First-principles data

Crystal, System, Theory, Remark, Distance from Cl to the nearest surface W atom [Å], Cl-W bond length to surface (max) [Å], Perpendicular height above the outermost heavy atom of the adsorbate-free substrate [Å]
adsorbate-free W (110) facet, "Cl atom (bonded to 3 W of the surface; one of 3 alike) of reacted Si2Cl6 (split into ClSi (on W), Cl2Si (on W) and 3 × Cl (on W)), coverage 0.88 × 10¹⁴ cm⁻²", r2SCAN+rVV10, other products may be lower, 2.48, 2.58, 1.9